Calculated properties

Compound, Space group, Case, Functional, Remark, Result
YCo₂Ga₂, P4/nmm, -, PBEsol, -, E_f -0.4 eV/atom
Ce₂Ru₂Al, -, "(010) slab, roughly 10 angstroms thick", LDA, -, work function Φ 2.8 eV
Hf₃ZrS₅Te₃, Pm, "neutral S-site vacancy (site 1 of 5), 24-atom cell, chemical potentials of the pure elements", BEEF-vdW, doubtful: it includes the strain energy of another functional's geometry, E_form 4.1 eV
TiMo(100) surface, Pmmn, 8.9 Å slab, r2SCAN, -, density of electronic states g(E) within roughly 0.2 eV on either side of the Fermi level 1.308 states/eV per atom